{"formula": "CdHg2Te3", "sg": "C2, #5", "case": "-0.75% axial strain in the [100] direction", "xc": "PBE+D4", "directional harmonic mean hole mass ⟨1/mh*⟩⁻¹ [m0]": 0.530}
{"formula": "SrAl2ZrO6", "sg": "R32", "xc": "r2SCAN", "remark": "doubtful", "directional harmonic mean hole mass ⟨1/mh*⟩⁻¹ [m0]": 1.914}
{"formula": "LiMg6GaO8", "sg": "P4/mmm, #123", "case": "-1% axial strain in the [110] direction", "xc": "MS2", "directional harmonic mean hole mass ⟨1/mh*⟩⁻¹ [m0]": 1.377}
{"formula": "trirutile-type magnesium tantalate", "case": "under an applied pressure of 4 GPa", "xc": "revPBE", "directional harmonic mean hole mass ⟨1/mh*⟩⁻¹ [m0]": 1.894}
{"formula": "SiS2-type beryllium chloride", "case": "-1% equibiaxial strain in (100)", "xc": "LDA", "directional harmonic mean hole mass ⟨1/mh*⟩⁻¹ [m0]": 2.987}
{"formula": "HfWO5", "sg": "C2, #5", "xc": "r2SCAN", "remark": "doubtful", "directional harmonic mean hole mass ⟨1/mh*⟩⁻¹ [m0]": 3.187}
{"formula": "SrPbHf2O6", "sg": "Amm2, #38", "xc": "PBE", "directional harmonic mean hole mass ⟨1/mh*⟩⁻¹ [m0]": 0.635}
{"formula": "β-germanium(IV) nitride", "case": "+0.5% equibiaxial strain in (0001)", "xc": "PBEsol", "remark": "doubtful", "directional harmonic mean hole mass ⟨1/mh*⟩⁻¹ [m0]": 4.361}
{"formula": "ordered MoSe1.5Te0.5", "sg": "P3m1, #156", "case": "-0.75% equibiaxial strain in (0001)", "xc": "PBE+D3(BJ)", "directional harmonic mean hole mass ⟨1/mh*⟩⁻¹ [m0]": 1.295, "E_strained − E_unstrained [meV/atom]": 1.515, "average in-plane stress (tensile positive) [GPa]": -1.576}
{"formula": "ordered Mg0.6Zn0.4O", "sg": "R-3m, #166", "xc": "LDA", "directional harmonic mean hole mass ⟨1/mh*⟩⁻¹ [m0]": 1.176}
{"formula": "zinc germanium nitride", "sg": "R-3m, #166", "xc": "LDA", "directional harmonic mean hole mass ⟨1/mh*⟩⁻¹ [m0]": 0.618, "G_VRH [GPa]": 106.3, "VRH Young's modulus [GPa]": 275.5, "second-order elastic constant C11 [GPa]": 466.8, "second-order elastic constant C12 [GPa]": 129.8}
{"formula": "SrPbZrTiO6", "sg": "I-4, #82", "xc": "LDA", "remark": "doubtful", "directional harmonic mean hole mass ⟨1/mh*⟩⁻¹ [m0]": 1.134}
{"formula": "ordered GeS0.5Se0.25Te0.25", "sg": "Pm, #6", "case": "+3% equibiaxial strain in (001)", "xc": "rev-vdW-DF2", "directional harmonic mean hole mass ⟨1/mh*⟩⁻¹ [m0]": 0.562, "E_strained − E_unstrained [meV/atom]": 9.670, "average in-plane stress (tensile positive) [GPa]": 2.067}
{"formula": "InNbC2", "sg": "P63mc", "xc": "PBE", "directional harmonic mean hole mass ⟨1/mh*⟩⁻¹ [m0]": 0.658}
{"formula": "MgLa2GeO6", "sg": "P4/mmm", "xc": "PBEsol", "remark": "doubtful", "directional harmonic mean hole mass ⟨1/mh*⟩⁻¹ [m0]": 1.042}
{"formula": "ScTaO4", "sg": "P-4m2", "xc": "PBE", "directional harmonic mean hole mass ⟨1/mh*⟩⁻¹ [m0]": 1.245}
{"formula": "ordered W0.5Mo0.5S2", "case": "nanosheet, in-plane strain: +0.75%, biaxial", "xc": "GLLB-SC", "remark": "doubtful", "directional harmonic mean hole mass ⟨1/mh*⟩⁻¹ [m0]": 0.466}
{"formula": "LaScInBiO6", "sg": "Pm, #6", "xc": "PBEsol", "directional harmonic mean hole mass ⟨1/mh*⟩⁻¹ [m0]": 2.087}
{"formula": "GeBiSb3S7", "sg": "P3m1, #156", "xc": "optB86b-vdW", "directional harmonic mean hole mass ⟨1/mh*⟩⁻¹ [m0]": 0.405}
{"formula": "ordered Si0.25Ge0.75O2", "sg": "C2, #5", "case": "+2% axial strain in the [010] direction", "xc": "r2SCAN", "directional harmonic mean hole mass ⟨1/mh*⟩⁻¹ [m0]": 2.736, "E_strained − E_unstrained [meV/atom]": 0.480, "applied uniaxial stress (σ > 0 for tension) [GPa]": 0.799}
{"formula": "GaTaAs2Br2", "sg": "Pm, #6", "xc": "r²SCAN+rVV10", "directional harmonic mean hole mass ⟨1/mh*⟩⁻¹ [m0]": 0.597}
{"formula": "MgZn2S3", "sg": "Imm2, #44", "xc": "PBE", "directional harmonic mean hole mass ⟨1/mh*⟩⁻¹ [m0]": 0.452}
{"formula": "ordered PbSe0.4Te0.6", "sg": "C2/m, #12", "case": "+1% equibiaxial strain in (001)", "xc": "r2SCAN", "directional harmonic mean hole mass ⟨1/mh*⟩⁻¹ [m0]": 0.119}
{"formula": "barium calcium tantalate", "sg": "P63/mmc, #194", "xc": "PBEsol", "directional harmonic mean hole mass ⟨1/mh*⟩⁻¹ [m0]": 2.679}
{"formula": "ordered W0.5Mo0.5Te2", "case": "nanosheet, in-plane strain: +0.8%, biaxial", "xc": "PW91", "directional harmonic mean hole mass ⟨1/mh*⟩⁻¹ [m0]": 0.520, "E_strained − E_unstrained [meV/atom]": 1.283, "avg. in-plane σ2D (tension > 0) [N/m]": 0.808}
{"formula": "AlB3N4", "sg": "Imm2, #44", "case": "under an applied pressure of 1.5 GPa", "xc": "PBE+D3(BJ)", "remark": "doubtful", "directional harmonic mean hole mass ⟨1/mh*⟩⁻¹ [m0]": 1.113}
{"formula": "LiCuO", "sg": "I4/mmm, #139", "case": "[110]–[001] shear strain: +3.38%", "xc": "PBE", "directional harmonic mean hole mass ⟨1/mh*⟩⁻¹ [m0]": 3.164, "E_strained − E_unstrained [meV/atom]": 0.985, "σ_shear [GPa]": 0.794}
{"formula": "Li9P2N", "sg": "R-3m, #166", "case": "+1.5% equibiaxial strain in (10-10)", "xc": "PBEsol", "directional harmonic mean hole mass ⟨1/mh*⟩⁻¹ [m0]": 0.925, "E_strained − E_unstrained [meV/atom]": 1.954, "average in-plane stress (tensile positive) [GPa]": 1.246}
{"formula": "pyrite-type magnesium ditelluride", "case": "(111) plane strained biaxially by +3%, remaining dimensions unchanged", "xc": "PBEsol", "directional harmonic mean hole mass ⟨1/mh*⟩⁻¹ [m0]": 0.572, "E_strained − E_unstrained [meV/atom]": 14.73, "average in-plane stress (tensile positive) [GPa]": 2.590}
{"formula": "ordered CdSn0.5Si0.5O3", "sg": "R3, #146", "case": "-3.6% equibiaxial strain in (10-10)", "xc": "PBEsol", "remark": "doubtful", "directional harmonic mean hole mass ⟨1/mh*⟩⁻¹ [m0]": 2.401, "E_strained − E_unstrained [meV/atom]": 25.00}
{"formula": "In3Al4P3As4", "sg": "R3m, #160", "xc": "PBE", "directional harmonic mean hole mass ⟨1/mh*⟩⁻¹ [m0]": 0.240}
{"formula": "tetragonal LaOBiS2", "case": "+1.5% axial strain in the [110] direction", "xc": "PBE+D3(BJ)", "directional harmonic mean hole mass ⟨1/mh*⟩⁻¹ [m0]": 1.788, "E_strained − E_unstrained [meV/atom]": 2.225, "applied uniaxial stress (σ > 0 for tension) [GPa]": 2.081}